DFT results

PET-OMat-S (machine-learned potential) run on CeLi2In (P4/mmm), P4/mmm order with 67% unlike pairs finished: cell volume per atom = 22 Å³ per atom
HSE06 run on In7PN4Sb2 (R3m) finished: cell volume per atom = 21 Å³ per atom